## cubic N3PY4 (Pm-3m)
PBE results
crystallographic density Dx: 5.258 g/cm^3
mean nearest-neighbour distance: 2.567 angstrom
a: 5.134 angstrom
mean distance between the nitrogen site and the 6 closest atoms: 2.567 angstrom

## tetragonal cadmium monoxide (P42/mnm)
LDA results
crystallographic density Dx: 6.494 g/cm^3
mean nearest-neighbour distance: 2.139 angstrom
a: 6.027 angstrom
length of lattice vector c: 3.616 angstrom
mean distance between the cadmium site and the 4 closest atoms: 2.172 angstrom
observed: CdO (Fm-3m): density = 8.15 g/cm³ (293 K, crystalline)

## Ni2CuSn (Fm-3m)
PBEsol results
crystallographic density Dx: 9.698 g/cm^3
mean nearest-neighbour distance: 2.554 angstrom
a: 5.898 angstrom
mean distance between the nickel site and the 8 closest atoms: 2.554 angstrom
observed: a = 5.934 Å (D0_3)

## trigonal ordered Cd0.5Mg0.5S0.5Se0.5 (P3m1)
PBEsol results
crystallographic density Dx: 4.072 g/cm^3
mean nearest-neighbour distance: 2.520 angstrom
a: 4.158 angstrom
length of lattice vector c: 6.746 angstrom
mean distance between the magnesium site and the 4 closest atoms: 2.512 angstrom

## AgAu3S2 (C2/m)
PBE results
crystallographic density Dx: 9.094 g/cm^3
mean nearest-neighbour distance: 2.399 angstrom
a: 16.93 angstrom
lattice parameter b: 4.514 angstrom
length of lattice vector c: 7.844 angstrom
conventional unit cell angle β: 111.6 degrees

## hexagonal CoRu5 (P-6m2)
PBEsol results
crystallographic density Dx: 12.11 g/cm^3
mean nearest-neighbour distance: 2.577 angstrom
a: 2.672 angstrom
length of lattice vector c: 12.51 angstrom
mean distance between the cobalt site and the 12 closest atoms: 2.604 angstrom

## tetragonal Au3In4 (I4/mmm)
LDA results
crystallographic density Dx: 12.28 g/cm^3
mean nearest-neighbour distance: 2.938 angstrom
a: 3.217 angstrom
length of lattice vector c: 27.43 angstrom
mean distance between the gold site and the 12 closest atoms: 3.032 angstrom

## hematite (iron sesquioxide)
PBEsol results
remark: doubtful: the run may have ended in a false, metastable or unconverged electronic or spin state
crystallographic density Dx: 5.660 g/cm^3
mean nearest-neighbour distance: 1.895 angstrom
a: 4.889 angstrom
length of lattice vector c: 13.58 angstrom
mean distance between the iron site and the 6 closest atoms: 1.981 angstrom
observed: density = 5.24 g/cm³ (α, mineral), a = 5.035 Å (α, corundum, 298 K)

## cubic ordered Ca0.5Sr0.5TiO3 (Fm-3m)
LDA results
crystallographic density Dx: 4.697 g/cm^3
mean nearest-neighbour distance: 2.077 angstrom
a: 7.673 angstrom
mean distance between the calcium site and the 12 closest atoms: 2.713 angstrom

## cubic Au4Pt (Im-3m)
PBEsol results
crystallographic density Dx: 15.49 g/cm^3
mean nearest-neighbour distance: 2.577 angstrom
a: 5.951 angstrom
mean distance between the gold site and the 2 closest atoms: 2.577 angstrom

## ScGaAl2O6 (Cm)
PBEsol results
crystallographic density Dx: 4.121 g/cm^3
mean nearest-neighbour distance: 1.819 angstrom
a: 12.36 angstrom
lattice parameter b: 3.060 angstrom
length of lattice vector c: 5.785 angstrom
conventional unit cell angle β: 102.9 degrees

## rock-salt magnesium selenide
PBEsol results
crystallographic density Dx: 4.244 g/cm^3
mean nearest-neighbour distance: 2.724 angstrom
a: 5.447 angstrom
shortest Mg nearest-neighbor distance: 2.724 angstrom
observed: density = 4.21 g/cm³ (rock salt), a = 5.46 Å (rock salt, 300 K, X-ray diffraction)

## tetragonal NbO4Ti (P-4m2)
PBEsol results
crystallographic density Dx: 5.638 g/cm^3
mean nearest-neighbour distance: 1.961 angstrom
a: 3.449 angstrom
length of lattice vector c: 5.071 angstrom
mean distance between the titanium site and the 4 closest atoms: 1.962 angstrom

## PbZnTe2 (R-3m)
PBE results
crystallographic density Dx: 7.532 g/cm^3
mean nearest-neighbour distance: 3.004 angstrom
a: 4.317 angstrom
length of lattice vector c: 21.63 angstrom
mean distance between the zinc site and the 6 closest atoms: 2.925 angstrom

## cubic AgMgTlZr (F-43m)
PBE results
crystallographic density Dx: 8.376 g/cm^3
mean nearest-neighbour distance: 3.020 angstrom
a: 6.974 angstrom
mean distance between the zirconium site and the 8 closest atoms: 3.020 angstrom

## orthorhombic CuNi (Pmmn)
PBEsol results
crystallographic density Dx: 9.382 g/cm^3
mean nearest-neighbour distance: 2.453 angstrom